formula; space group; theory; effective mass of electrons along the crystallographic c axis [mₑ]; electron mass parallel to the b-axis [mₑ]
CsMgPdF5; Imma; r2SCAN meta-GGA; 1.8; 3.1